Simulation summary

r2SCAN+rVV10 gives 5-atom tantalum cluster on the (111) surface of iridium (minimum-energy configuration found, non-reacted with the surface) (remark: this method missed its lab check; rests on an intact structure that is metastable against reacting with the surface) a single-atom removal energy, referenced to an isolated adatom on the surface of -0.12 eV. DFT-PBEsol gives polar orthorhombic (Pca21) HfO2 with Be on 9.38% of the cation sites and compensating vacancies on 4.69% of the O sites (stress-free, one quasi-random Hf29Be3O61 cell, lowest unconstrained path found for polarization reversal in 32 formula units) (remark: not checked against measurements; the polar phase is strongly distorted; a more distorted form of the stress-free polar phase is lower) a ferroelectric switching barrier of 39.2 meV per formula unit. DFT-r2SCAN predicts that an O atom (bonded to 1 Ga and 2 Zn; 3.14 Å from the defect) at an O vacancy (charge 0; the missing O was bonded to 1 In, 2 Ga and 1 Zn; nearest metals Ga at 1.6 Å, Ga at 1.7 Å, Zn at 1.8 Å, In at 2.8 Å and Ga at 3.2 Å) in amorphous In-Ga-Zn-O (In:Ga:Zn = 1:3:6) (remark: such values missed their lab check; a learned potential made the glass) has a ¹⁷O C_Q of 5.37 MHz and an electric field gradient asymmetry parameter of 0.79. DFT-r2SCAN gives bulk Ge (Fd-3m) containing Te_Ge defects at a site fraction of 1.85% (8.1×10²⁰ cm⁻³) (periodically doped with neutral impurities, r2SCAN cell parameters from before doping, excluding SOC, CB edge read at the L point) (remark: the same calculation in HSE06 missed its lab check) a Burstein–Moss shift ΔE_BM (undoped host, rigid bands, same electron concentration) of 0.656 eV, an optical mass m_opt of the unperturbed host bands filled to the same electron concentration of 0.214 m0 and an unscreened plasma energy E_p for an equal density of conduction electrons in the frozen band structure of the undoped crystal of 3.23 eV. B2GP-PLYP-D3(BJ)//ωB97X-D3(BJ) predicts that gaseous ZrCl2(OiPr) (name: dichloro(isopropoxo)zirconium) (remark: not checked against measurements) has an ionization energy without geometry relaxation of 7.18 eV, an adiabatic IE of 6.93 eV, an EA (vertical) of 0.83 eV, an electron affinity (adiabatic) of 0.90 eV and a vertical photodetachment energy of the anion of 0.96 eV. ωB97M-V//ωB97X-D3(BJ) gives gaseous CFBr2 (name: dibromofluoromethyl radical) a C 2p character of the vertically ionized orbital of 43 %, a Br 4p character of the vertically ionized orbital of 36 %, a F 2p character of the vertically ionized orbital of 9 %, a C 2s character of the vertically ionized orbital of 8 %, a proportion of the orbital vacated on vertical ionisation lying outside the occupied shells of the free atoms of 4 % and an RMS radius of the orbital vacated by vertical ionization of 1.7 Å. transition-state theory on ωB97M-V//r2SCAN+rVV10 predicts that the reaction Mo(cht)(CO)3 → Mo(cht)(CO)2* + CO (Mo(cht)(CO)3 = tricarbonyl(cycloheptatriene)molybdenum) at a full inhibitor layer of trimethoxy(propyl)silane (bound by Si(nPr)(OMe)3 + H* → SiC5H13O2* + CH4O; 2.8 per nm²), less one molecule per cell, on amorphous SiO2 with 4.1 OH per nm² (1.45 nm² cell, gas at 10 Pa) (remark: not checked against measurements; from a constrained structure, not a true saddle; one patch of a glass that a learned potential made; the slab has a lower form; with estimated vibrations) has an Arrhenius activation energy of the reaction from the adsorbed state at 250 °C of 1.24 eV, a log10 of the first-order rate constant for reaction of the adsorbed species, in s⁻¹, at 250 °C of 0.8, a log10 of the back-reaction rate constant in s⁻¹ at 250 °C of 9.1 and a lg of the reactive collision probability at the surface at 250 °C of -8.3. LAK predicts that Heusler LiAg2In (Fm-3m, No. 225) (geometry optimized at the r²SCAN level) has a ρ₀λ product (constant mean free path approximation) of 9.47 ×10⁻¹⁶ Ω m². DFT (LDA) predicts that a 4-layer stack of MoSe2 in AbA BcB CbC BcB stacking (sites lettered from the bottom, anions in capitals) (remark: not checked against measurements) has a valence-band maximum (VBM) vs. vacuum above the slab of -5.208 eV and a conduction band edge with respect to the vacuum level above the slab of -4.365 eV. HSE06 on r2SCAN+rVV10 geometries predicts that the 180° DW on (21-30) in wurtzite-type Zn0.917Mg0.083O (IDB* domain wall, kink-to-kink distance 2½ cells, step carried by the kinks already present, one random site decoration over 216 sites) (remark: not checked against measurements) has a wall energy of 159 mJ/m². rev-vdW-DF2 predicts that solid Ga(CH6N2)(Me)3 (CH6N2 has SMILES CNN) (molecular crystal, sp. gr. P21/c, Z(primitive) = 4) (remark: this method missed its lab check on differences between like compounds; melting and decomposition are ignored; this method overstates metal-organics' vapor pressures, on average over tenfold; this functional's sublimation energies depend on the pseudopotentials) has a log10 of the vapor pressure in Pa at 25 °C of 0.4, a log10 of the vapor pressure in Pa at 75 °C of 2.6, a log10 of the vapor pressure in Pa at 125 °C of 4.2 and a T_sub at a vapor pressure of 1 Torr of 337 K. r2SCAN-D4/SMD//B3LYP-D4 with no outer waters gives the reaction of [ZrF3(OH)(H2O)4] with HF in water to give [ZrF4(H2O)4] and H2O (remark: not checked against measurements, and ωB97M-V/SMD's mean absolute error on binding constants is 8.1 log units) a logarithmic equilibrium constant log K at 25 °C of 10.7.